Formula & Method & Remark & Cahill-Pohl lower limit to the thermal conductivity at room temperature [W/mK] & Cahill-Pohl minimum thermal conductivity at high temperature [W/mK] & Longitudinal sound velocity [km/s] & Shear sound velocity [km/s] \\
\hline
amorphous Hf54Sc25La21 oxide & r2SCAN+rVV10 & a learned potential made the glass & 0.89 & 0.99 & 4.90 & 2.49 \\
amorphous Zn54Ge30W16 oxide & r2SCAN+rVV10 & a learned potential made the glass & 0.80 & 0.87 & 4.22 & 2.22 \\
amorphous La$_{33.6}$Al$_{6.4}$O$_{60}$ & r2SCAN+rVV10 & a learned potential made the glass & 0.73 & 0.78 & 4.55 & 2.30 \\
amorphous Hf50La39Al11 oxynitride with 13% N & r2SCAN+rVV10 & a learned potential made the glass & 0.82 & 0.89 & 4.65 & 2.38 \\
amorphous Zn$_{34.7}$In$_{12.2}$O$_{53.1}$ & r2SCAN+rVV10 & a learned potential made the glass & 0.91 & 1.0 & 4.99 & 2.41 \\
amorphous BN:H (68 at.% B, 5 at.% N and 27 at.% H, 1.881 g/cc) & r2SCAN+rVV10 & a learned potential made the glass; the alloy has partly unmixed & 1.9 & 3.4 & 10.5 & 6.38 \\
amorphous Al$_{30.1}$Mg$_{12.3}$O$_{57.5}$ & r2SCAN+rVV10 & a learned potential made the glass & 1.4 & 1.9 & 7.92 & 4.33 \\
amorphous Ge41As20Sn8Te31 & r2SCAN+rVV10 & a learned potential made the glass; its conductivities tend to be high & 0.35 & 0.36 & 2.88 & 1.59 \\
amorphous GeAsSeS (atomic ratio Ge:As:Se:S = 8:28:59:5) & r2SCAN+rVV10 & a learned potential made the glass; its conductivities tend to be high & 0.26 & 0.26 & 2.16 & 1.13 \\
amorphous Si78La22 oxide & r2SCAN+rVV10 & a learned potential made the glass & 0.90 & 1.0 & 5.02 & 2.83 \\
amorphous Al–Y–Si–Hf–O–N (17.9 at.% Al, 9.6 at.% Y, 7.6 at.% Si, 4.8 at.% Hf, 48.7 at.% O and 11.4 at.% N) & r2SCAN+rVV10 & a learned potential made the glass & 1.1 & 1.4 & 6.39 & 3.37 \\
amorphous In60Zn27Ga13 oxide & r2SCAN+rVV10 & a learned potential made the glass & 0.90 & 1.0 & 5.01 & 2.50 \\